formula	symmetry	system	functional	remark	surface energy [J/m2]
tetragonal cerium platinum beryllium nitride CePt₂Be₂N(112)	I4/mmm	-	PBEsol	-	1.61
tetragonal ordered Zr₁.₅Ti₀.₅Cu(110)	P4mm	-	r2SCAN	-	1.88
Sm4Cu5P7	I-42m	(103) surface	r2SCAN+rVV10	perhaps lowered by a distortion	1.25
hexagonal intermetallic Sc₃Ir₂In₃(213̄0)	P6̄2m	-	r2SCAN+rVV10	-	1.62
hexagonal palladium boride Pd₇B₃(303̄1)	P6₃mc	-	r2SCAN	-	1.69
Hf7SiO16	Pc	(011) surface	r2SCAN	-	1.25
cubic intermetallic V₆PdGa(111)	Pm3̄	-	r2SCAN	-	2.40
SrMgAs2O7	P21/c	(10-4) surface	r2SCAN	-	0.74
hexagonal intermetallic TaRu₅(112̄1)	P6̄2m	-	r2SCAN	-	2.87
cubic nickel aluminum germanide NiAlGe(111)	F4̄3m	no spin	r2SCAN+rVV10	-	1.64
orthorhombic intermetallic La₂PdCu₃(102)	Fmmm	-	r2SCAN	-	0.98
tetragonal ordered Hf₀.₇₅Zr₀.₂₅O₂(114)	I4̄2m	-	r2SCAN	-	1.33
spinel ZnIn2O4	Fd-3m	(311) surface	r2SCAN	may be polar	1.34
BaPbO3	Imma	(121) surface	r2SCAN	-	0.91
orthorhombic barium lanthanum telluride BaLa₂Te₄(102)	Pnma	-	r2SCAN	-	0.49
G-phase Ti₆Co₇Al₁₆(311)	-	-	r2SCAN	-	2.16
tetragonal gadolinium palladium antimonide Gd₅Pd₂Sb(001)	I4/mcm	-	r2SCAN	-	0.81
tetragonal intermetallic TiNb₇Ga₂₄(111)	P4/mmm	-	r2SCAN	-	1.39
K2Ag2SnSe4	P2/c	(11-1) surface	r2SCAN+rVV10	-	0.38
KNaBi2Ti4O12	Amm2	(001) surface	r2SCAN	-	0.69
monoclinic Ga₂₄TiSi₅O₄₈(101̄)	P2/m	-	r2SCAN	-	0.91
double perovskite Sr₂LuRuO₆(111)	-	-	r2SCAN	-	1.34
tetragonal rubidium platinum germanide RbPt₄Ge₄(100)	I4/m	-	r2SCAN	perhaps lowered by a distortion	0.73
Zn3Se2S	Cc	(33-1) surface	r2SCAN+rVV10	-	0.60